Within rigid-ion Morse (force field), Sr2ZrTiO6 (Amm2) (remark: doubtful) is found to have a stiffness matrix element C44 of 90.32 GPa, a Poisson's ratio (Voigt–Reuss–Hill average) of 0.257, a polycrystalline longitudinal sound velocity of 7.784 km/s, a vt (polycrystal) of 4.453 km/s and a Debye characteristic temperature from elastic data of 621.5 K.